[r2SCAN] NaBa4Cd3 (Pmmm), (010) surface: surface energy = 0.37 J/m2
[r2SCAN] Heusler Co2ZrSn (Fm-3m), (210) surface: surface energy = 2.14 J/m2
[r2SCAN] (221)-oriented Si2WZr2 surface (P4/mbm, #127): surface energy = 2.34 J/m2
[PBEsol] (10-1)-oriented AgBiPd3 surface (P21/m, #11): surface energy = 1.12 J/m2